{"formula": "triclinic NaO4Re", "sg": "P-1, #2", "xc": "DFT-PBE", "magnetic moment per atom [Bohr magnetons per atom]": 0.0}
{"formula": "MnNiBe", "sg": "I4mm", "xc": "DFT-r2SCAN", "magnetic moment per atom [Bohr magnetons per atom]": 0.0}